DFT results

tetragonal ordered ZnSe0.125Te0.875 in P-42m / N12 / volume: 27.5 Å³ per atom
monoclinic Ca2Ge2PAs3 in C2 / DFT-PBEsol / volume: 24.1 Å³ per atom